Calculated properties

formula	symmetry	system	functional	remark	result
ZnInGaO4	R3m, rhombohedral	In-site As, ordered model, charge +2, no free-carrier scattering, 1e20 defects/cm³	PBEsol (partly with r2SCAN force constants) + T-matrix and Boltzmann transport	the same calculation in r2SCAN missed its lab check on dopants that give free carriers; the defect's scattering is probably a little low; the real, disordered material conducts heat much less well	mean defect-induced phonon scattering rate at 0.5 THz 0.026 ns⁻¹; mean defect-induced phonon scattering rate at 1 THz 0.37 ns⁻¹; mean defect-induced phonon scattering rate at 1.5 THz 1.8 ns⁻¹; mean defect-induced phonon scattering rate at 2 THz 6.7 ns⁻¹
beta-Si3N4	P6_3/m, hexagonal	Si-site Ir, charge +1, no free-carrier scattering, 1e20 defects/cm³	HSE06 (partly with r2SCAN force constants) + T-matrix and Boltzmann transport	the same calculation in r2SCAN missed its lab check on dopants that give free carriers; the defect's scattering is probably a little low; this method makes the pure crystal's conductivity far too high	mean defect-induced phonon scattering rate at 2 THz 32 ns⁻¹; mean defect-induced phonon scattering rate at 3 THz 310 ns⁻¹; mean defect-induced phonon scattering rate at 4 THz 420 ns⁻¹; mean defect-induced phonon scattering rate at 6 THz 140 ns⁻¹; mean defect-induced phonon scattering rate at 8 THz 160 ns⁻¹; mean defect-induced phonon scattering rate at 12 THz 150 ns⁻¹
m-ZrO2	-	vacancy on O's site, threefold O site, neutral, 1e20 defects/cm³	PBEsol (partly with r2SCAN force constants) + T-matrix and Boltzmann transport	the same calculation in r2SCAN missed its lab check; the change in the bonds probably reaches beyond the atoms calculated; the host's anharmonic force constants fit less well than usual; a lower structure may have been missed; this charge state may not be the stable one	mean defect-induced phonon scattering rate at 1.5 THz 1.5 ns⁻¹; mean defect-induced phonon scattering rate at 2 THz 5.3 ns⁻¹; mean defect-induced phonon scattering rate at 3 THz 56 ns⁻¹; mean defect-induced phonon scattering rate at 4 THz 57 ns⁻¹; mean defect-induced phonon scattering rate at 6 THz 64 ns⁻¹; mean defect-induced phonon scattering rate at 8 THz 71 ns⁻¹